DFT results

1. AlO$_3$Y (P3m1), under biaxial strain of -1% in the (0001) plane: PBEsol ε(0) 13 [experiment: unstrained AlO3Y (Pnma): static permittivity 15.7 (at 10 GHz)]
2. Al4Sb3Bi (Cm): PET-OMat-S (machine-learned potential) bulk modulus 45 GPa